First-principles data

Formula & Symmetry & experimental value & Method & Result \\
\hline
Ba2ZnGe2O7 & P-421m & - & r2SCAN+rVV10 & ρ 5.14 g/cm3; decomposition energy ΔE_d (compound minus competing phases) -26 meV/atom; cohesion energy 5.24 eV atom⁻¹ \\
Bi3O2Se3 & I4/mmm & - & r2SCAN+rVV10 & ρ 8.24 g/cm3; decomposition energy ΔE_d (compound minus competing phases) 39 meV/atom; cohesion energy 3.48 eV atom⁻¹ \\
YSc3O6 & Ia-3 & - & SCAN & ρ 4.23 g/cm3 \\
BaNi2Al5 & Immm & - & r2SCAN & ρ 4.43 g/cm3; decomposition energy ΔE_d (compound minus competing phases) 30 meV/atom; cohesion energy 4.14 eV atom⁻¹; D(E_F) 0.31 per eV per atom \\
WTe8Se7O32 & P1 & - & r2SCAN & ρ 4.88 g/cm3; decomposition energy ΔE_d (compound minus competing phases) 68 meV/atom; cohesion energy 3.76 eV atom⁻¹ \\
CePd5As & R-3 & - & r2SCAN & ρ 10.13 g/cm3; decomposition energy ΔE_d (compound minus competing phases) 15 meV/atom; cohesion energy 4.56 eV atom⁻¹; D(E_F) 0.48 per eV per atom \\
ZnInAsSe & Pmn21 & - & r2SCAN+rVV10 & ρ 5.48 g/cm3; decomposition energy ΔE_d (compound minus competing phases) 31 meV/atom; cohesion energy 3.08 eV atom⁻¹ \\
AgMg2AlSe4 & Pmn21 & - & r2SCAN & ρ 4.07 g/cm3; decomposition energy ΔE_d (compound minus competing phases) -1 meV/atom; cohesion energy 3.61 eV atom⁻¹ \\
Fe2Rh2Al & R-3m & - & r2SCAN & ρ 8.69 g/cm3; decomposition energy ΔE_d (compound minus competing phases) 131 meV/atom; cohesion energy 5.22 eV atom⁻¹; D(E_F) 0.50 per eV per atom \\
SrAu2Se2 & I41/amd & - & r2SCAN & ρ 7.88 g/cm3; cohesion energy 3.70 eV atom⁻¹ \\
ZnTi4N3 & P63/mmc & - & r2SCAN & ρ 5.53 g/cm3; decomposition energy ΔE_d (compound minus competing phases) 26 meV/atom; cohesion energy 5.87 eV atom⁻¹; D(E_F) 0.53 per eV per atom \\
Ta3Te2 & I4/mmm & - & rev-vdW-DF2 & ρ 11.86 g/cm3; decomposition energy ΔE_d (compound minus competing phases) 4 meV/atom; D(E_F) 0.50 per eV per atom \\
Ag2CdGeTeS3 & Cm & - & r2SCAN+rVV10 & ρ 5.31 g/cm3; decomposition energy ΔE_d (compound minus competing phases) 41 meV/atom; cohesion energy 3.27 eV atom⁻¹ \\
Fe6CoGe & R-3m & - & r2SCAN+rVV10 & ρ 8.29 g/cm3; decomposition energy ΔE_d (compound minus competing phases) 19 meV/atom; cohesion energy 4.92 eV atom⁻¹; D(E_F) 0.55 per eV per atom \\
Nb10C7 & C2/m & - & r2SCAN & ρ 7.60 g/cm3; decomposition energy ΔE_d (compound minus competing phases) 48 meV/atom; cohesion energy 7.53 eV atom⁻¹; D(E_F) 0.34 per eV per atom \\
AgInSiSe4 & I-4 & - & r2SCAN+rVV10 & ρ 5.30 g/cm3; decomposition energy ΔE_d (compound minus competing phases) -3 meV/atom; cohesion energy 3.58 eV atom⁻¹ \\
SrBiVO5 & Pbca & - & r2SCAN+U & ρ 5.52 g/cm3; decomposition energy ΔE_d (compound minus competing phases) 9 meV/atom \\
BaPd2Zn2 & I4/mmm & - & r2SCAN & ρ 7.53 g/cm3; decomposition energy ΔE_d (compound minus competing phases) 57 meV/atom; cohesion energy 3.15 eV atom⁻¹; D(E_F) 0.34 per eV per atom \\
UNi4Zn & F-43m & - & r2SCAN+rVV10 & ρ 11.35 g/cm3; decomposition energy ΔE_d (compound minus competing phases) -7 meV/atom; cohesion energy 4.81 eV atom⁻¹; D(E_F) 0.88 per eV per atom \\
Sc4ZrN5 & I4/m & - & r2SCAN & ρ 4.93 g/cm3; decomposition energy ΔE_d (compound minus competing phases) -1 meV/atom; cohesion energy 6.75 eV atom⁻¹; D(E_F) 0.15 per eV per atom \\
1T-molybdenum disulfide & - & MoS2 (molybdenite, P63/mmc): density 5.06 g/cm³ & rev-vdW-DF2 & ρ 5.03 g/cm3; decomposition energy ΔE_d (compound minus competing phases) 269 meV/atom; D(E_F) 0.42 per eV per atom \\
Sc2GaP & Cmcm & - & r2SCAN & ρ 4.07 g/cm3; decomposition energy ΔE_d (compound minus competing phases) 8 meV/atom; cohesion energy 4.75 eV atom⁻¹; D(E_F) 0.47 per eV per atom \\
TaRh & P4/mmm & - & r2SCAN & ρ 15.10 g/cm3; decomposition energy ΔE_d (compound minus competing phases) 23 meV/atom; cohesion energy 7.20 eV atom⁻¹; D(E_F) 0.71 per eV per atom \\
cubic gallium arsenide & - & density 5.34 g/cm³ (single crystal), cohesive energy 3.26 eV per atom & r2SCAN+rVV10 & ρ 5.34 g/cm3; decomposition energy ΔE_d (compound minus competing phases) -441 meV/atom; cohesion energy 3.49 eV atom⁻¹ \\
AgHg2InS4 & I-4 & - & r2SCAN+rVV10 & ρ 6.27 g/cm3; decomposition energy ΔE_d (compound minus competing phases) 25 meV/atom; cohesion energy 2.82 eV atom⁻¹ \\
Nb2Ni5 & Ibam & - & r2SCAN & ρ 9.08 g/cm3; decomposition energy ΔE_d (compound minus competing phases) 71 meV/atom; cohesion energy 5.36 eV atom⁻¹; D(E_F) 0.92 per eV per atom \\
Mg3ZnS4 & P-43m & - & r2SCAN+rVV10 & ρ 2.55 g/cm3; decomposition energy ΔE_d (compound minus competing phases) 54 meV/atom; cohesion energy 3.89 eV atom⁻¹ \\
ordered Cd0.2Zn0.8O & Cc & - & r2SCAN & ρ 5.97 g/cm3; decomposition energy ΔE_d (compound minus competing phases) 24 meV/atom; cohesion energy 3.63 eV atom⁻¹ \\
Zr10AlSb6 & P-31m & - & r2SCAN & ρ 7.44 g/cm3; cohesion energy 5.24 eV atom⁻¹; D(E_F) 0.497 per eV per atom \\
GeSb4Se4 & P-3m1 & - & r2SCAN+rVV10 & ρ 5.94 g/cm3; decomposition energy ΔE_d (compound minus competing phases) 36 meV/atom; cohesion energy 3.07 eV atom⁻¹; D(E_F) 0.01 per eV per atom \\
Zn8GaTi7F48 & R-3 & - & r2SCAN0 & ρ 3.70 g/cm3; decomposition energy ΔE_d (compound minus competing phases) 34 meV/atom \\
Li11Sr & I41/amd & - & r2SCAN & ρ 0.93 g/cm3; decomposition energy ΔE_d (compound minus competing phases) 9 meV/atom; cohesion energy 1.59 eV atom⁻¹; D(E_F) 0.52 per eV per atom \\